Simulation summary

4H-SiC (space group #186), complex of a P substitutional on Si and a Si vacancy, 4H polytype, charge 0, spin 3/2, on the hexagonal site of Si and the quasi-cubic site of Si, about Cs symmetry, nucleus: Si with 4 C at 1.84 to 1.90 Å, 3.71 Å from the atom with the most spin, mean of 2 alike
functional: DD-PBE0 on HSE06 geometries
net spin on the atom (in its Voronoi cell): 0.011 electrons

Si, Ca at an interstitial site, charge +1, spin 1/2, about C3v symmetry, nucleus: Si with 4 Si at 2.36 Å, 7.07 Å from the atom with the most spin, mean of 3 alike
functional: HSE06
remark: probably depends on the cell's size
net spin on the atom (in its Voronoi cell): 0.002 electrons
net s spin on the atom (in its PAW sphere): 0.002 electrons

m-HfO2, Ti substitutional on Hf, charge +1, spin 1/2, about C1 symmetry, nucleus: Hf with 7 O at 2.03 to 2.23 Å, 2.23 Å from the atom with the most spin
functional: DD-PBE0 on HSE06 geometries
net spin on the atom (in its Voronoi cell): -0.010 electrons

alpha-quartz SiO2, complex of a N substitutional on O and Cu at an interstitial site, charge +2, spin 1, about C1 symmetry, nucleus: Cu with 1 N at 1.85 Å and 2 O at 1.91 to 2.21 Å, part of the defect, 1.85 Å from the atom with the most spin
functional: DD-PBE0 on HSE06 geometries
net spin on the atom (in its Voronoi cell): 0.841 electrons

beta-Si3N4, Fe substitutional on Si, charge +1, spin 5/2, about Cs symmetry, nucleus: Si with 4 N at 1.71 to 1.76 Å, 3.23 Å from the atom with the most spin
functional: HSE06
remark: a state with opposed spins is lower; not HSE06's ground state
net spin on the atom (in its Voronoi cell): 0.009 electrons
net s spin on the atom (in its PAW sphere): -0.003 electrons
net p spin on the atom (in its PAW sphere): -0.004 electrons
net d spin on the atom (in its PAW sphere): 0.008 electrons